Simulation summary

NiRu2Ir2 (C2/c) by r2SCAN -> Fermi-level density of states g(EF) in the presence of SOC 1.06 per eV per atom, cohesive energy with SOC 5.90 eV per atom
Sc2Ta4In3C3 (C2/c) by r2SCAN -> Fermi-level density of states g(EF) in the presence of SOC 0.40 per eV per atom
La8IrPd2 (C2/m) by r2SCAN -> Fermi-level density of states g(EF) in the presence of SOC 0.92 per eV per atom
Mg3CuSn (Pmma) by r2SCAN -> Fermi-level density of states g(EF) in the presence of SOC 0.33 per eV per atom
W2Fe3Si (P63/mmc) by r2SCAN -> Fermi-level density of states g(EF) in the presence of SOC 0.51 per eV per atom, cohesive energy with SOC 5.75 eV per atom
RuRh9Pt2 (P4/mmm) by r2SCAN -> Fermi-level density of states g(EF) in the presence of SOC 1.23 per eV per atom, cohesive energy with SOC 5.33 eV per atom
Y2IrAl (P21/m) by r2SCAN -> Fermi-level density of states g(EF) in the presence of SOC 0.71 per eV per atom, cohesive energy with SOC 5.26 eV per atom
SrLa3Te4 (Cmmm) by r2SCAN+rVV10 -> Fermi-level density of states g(EF) in the presence of SOC 0.56 per eV per atom